Compound, Space group, Functional, Remark, Energy of mixing from CdZn4O5 and CdMg4O5 in the Cm structure [meV/atom]
CdMg2Zn2O5, "Cm, monoclinic", PBE+D4, doubtful: it includes the strain energy of another functional's geometry, -26.65